Crystal & Space group & System & Method & Remark & Ionization energy [eV] \\
\hline
In5P2As3 & C2 & (100) surface, 14.2 Å film & HSE06 & - & 4.88 \\
In$_3$Ga$_3$S$_2$Te$_4$ & Cm, no. 8 & two-dimensional structure, 3 layers & revTPSS & - & 5.23 \\
BiSF & P3m1, no. 156 & two-dimensional structure, 3 layers & LDA & doubtful & 7.10 \\
In$_2$Al$_2$PAs$_3$ (11$\bar{2}$0) surface & P3m1, no. 156 & 6.2 Å film & PBEsol & - & 5.37 \\